Calculated properties

crystal & symmetry & case & method & remark & result & experimental value \\
\hline
RuSeTe & No. 31 & - & PET-OMAD-S (machine-learned potential) & - & shear modulus (Hill average) 60.70 GPa; Young's modulus (Hill average) 155.8 GPa; Poisson's ratio (Hill average) 0.283; longitudinal speed of sound in a polycrystal 4.895 km/s; transverse speed of sound in a polycrystal 2.691 km/s; elastic Debye temperature 327.3 K & - \\
Bi3SbSeSTe4 & - & atomically thin sheet & GGA-PBE & doubtful & ionization energy 5.31 eV & - \\
HfBaN2 & No. 160 & (11-20) slab, 7.3 Å thick film & GGA-PBEsol & - & electron affinity 2.44 eV & - \\
In (indium metal) & No. 229 & - & GGA-PBE & - & lattice constant a 3.812 Å; density 6.884 g/cm³; mean distance to the nearest neighbour 3.301 Å; shortest distance between two atoms 3.301 Å & In (A6, I4/mmm): density = 7.31 g/cm³ (298 K) \\
monoclinic hafnium(IV) oxide & No. 14 & (010) slab, 10.3 Å thick film & SevenNet-l3i5+D3(BJ) (machine-learned potential) & doubtful: the cell's symmetry or starting geometry may have kept it from a lower structure & surface energy 2.65 J/m2 & - \\
SnO & Pmn21 & sheet, 3 layers & PBE0@PBE & - & ionization energy 5.94 eV & SnO (P4/nmm): ionisation energy = 4.65 eV (film, p-type, measured in air, photoelectron spectroscopy in air) \\
GaBaGeH & No. 8 & La-on-Ba substitution, 16.7% La-doped, under +4.5% (11-20) epitaxial strain & GGA-PBE & - & lattice constant a 7.917 Å; lattice constant b 4.274 Å; lattice constant c 5.465 Å; mean distance from the doped site to its 3 nearest neighbours 2.408 Å; change in volume per atom -0.893 % & - \\
L12 FePd3 & - & (111) slab, 6.6 Å thick film & GGA-PBEsol & - & surface energy 1.79 J/m2 & - \\
Ge5C & P-1 & neutral Ge vacancy (site 4 of 5), 24-atom cell, Ge-rich & GGA-PBE & - & formation energy 1.29 eV & - \\
Ti6ZrHfO16 & No. 47 & - & HSEsol & doubtful: it includes the strain energy of another functional's geometry & energy of mixing from HfTi3O8 and ZrTi3O8 in the Immm structure 0.166 meV/atom & - \\
SiGe5 & No. 119 & neutral Ge antisite on the Si site, 30-atom simulation cell, Ge-rich chemical potentials & GGA-PBEsol & - & formation energy 0.00 eV & - \\
Fe2CsAs2 & No. 139 & (101) slab, 7.2 Å thick film & GGA-PBEsol & - & surface energy 0.89 J/m2 & - \\